S at a Σ = 19 (116)[1-10] symmetric tilt GB in body-centred cubic Mo, one solute per 0.61 nm² of boundary area; RPBE (remark: only its sign in r2SCAN was checked against measurements); change in Griffith work of interfacial separation per solute atom (Rice-Wang, negative if embrittling), solute kept at the site where cleavage finds it -1.18 eV